Yttrium-site holmium in spinel Y2MgS4 in Fd-3m was studied in HSE (remark: 4f levels left out), where its (+2/0) transition level above the valence band equals 0.01 eV and its (+2/0) transition level below the conduction band equals 2.78 eV.